Computed values

Formula & Symmetry & Case & Method & Remark & Result \\
\hline
MgGeP$_{2}$O$_{8}$ & C2/m & - & GGA-PBEsol & doubtful & hole mass (harmonic mean over directions) 1.826 m_e \\
Ta$_{2}$AuAl & Cmm2 & same cell size and shape as Ta$_{2}$AuZn & HSEsol+SOC & - & calculated band gap 0.00 eV \\